HgTe [F-43m], (100) surface, slab: large; r2SCAN+rVV10; COOH adsorption energy with the functional used in this calculation 0.58 eV; HCOO adsorption energy with the functional used in this calculation 0.37 eV; E_ads(COOH) − E_ads(HCOO) with this run's functional 0.206 eV